Q: What does DFT (r2SCAN) give for KRh2SbP [I4mm]?
A: The C_abs/V of a small sphere in water (400–700 nm) is 14 μm²/μm³ and the C_abs/V of a small sphere in water (700–1350 nm) is 7.1 μm²/μm³.